First-principles data

## ScInSe2 (space group R-3m)
WC results
remark: doubtful: the gap is so narrow that the bands may be crossed or inverted
computed E_gap: 0.1 eV

## C2INO (space group P-1, #2)
HSE06+D3 results
lowest zone-centre optic mode frequency (negative when imaginary): 27.33 cm-1

## AlPt2Co2 (space group C2/m, #12)
EAM (force field) results
remark: without LO-TO splitting
highest phonon wavenumber at q = 0 (without LO–TO splitting): 303 cm-1

## ZnBe3SeTe3 (space group Pm, #6), +2% biaxial strain in the (100) plane
r²SCAN results
remark: without LO-TO splitting
highest phonon wavenumber at q = 0 (without LO–TO splitting): 503 cm-1

## CdGe2O5 (space group C2/c, #15)
HSE06 results
ρ: 6.150 g/cm³
nearest-neighbor distance averaged over all atoms: 1.829 Å
unit-cell edge length a: 6.619 Å
unit cell dimension b: 8.670 Å
c lattice constant: 6.979 Å
cell angle beta (conventional cell): 114.4 °

## Hf2PbSrO6 (space group Imm2, #44)
r2SCANh results
computed E_gap: 4.7 eV

## Pd2CuAl (space group Cmmm)
HSE06 results
computed E_gap: 0.0 eV

## Hf4C2AsTe (space group P-6m2, #187)
HSE06 results
N(E) within ~0.2 eV of E_F: 0.235 states/eV per atom

## AgNiC4N4 (space group Cmcm, #63)
rVV10 results
remark: doubtful: two programs disagree under rVV10
magnetic moment: 0.1 μ_B/atom

## B4NP2As (space group Pmm2, #25)
PET-OMAD-S (machine-learned potential) results
bulk modulus B: 177 GPa

## CuNiSb2 (space group P-3m1, #164)
LDA results
ΔH_f: -0.2 eV per atom

## HgMgLi2Sb2 (space group P-4m2, #115)
LDA results
remark: doubtful: the gap is so narrow that the bands may be inverted
directionally averaged hole effective mass (harmonic mean): 0.074 mₑ